DFT results

Formula & Symmetry & System & Functional & Result \\
\hline
cubic RhBiSe & P2$_1$3 & Ru$_{\mathrm{Rh}}$ defect, 1 in 8 & r2SCAN meta-GGA & a 6.336 Å; ⟨d⟩ from the doped site to its 6 NNs 2.609 Å; volume change per atom -0.210 % \\
monoclinic Zr$_2$S$_3$Se & C2/m & - & r²SCAN+D3(BJ) & a 16.01 Å; unit-cell edge length b 3.708 Å; lattice constant c 12.40 Å \\
rhombohedral KRhTe$_2$ & R$\bar{3}$m & Mn$_{\mathrm{Rh}}$ defect, 1 in 7 & r2SCAN meta-GGA & a 4.117 Å; lattice constant c 23.35 Å; ⟨d⟩ from the doped site to its 6 NNs 2.836 Å; volume change per atom 1.417 % \\
WPt6Ni & P4/mmm & - & GGA-PBEsol & a 3.885 Å; lattice constant c 7.691 Å \\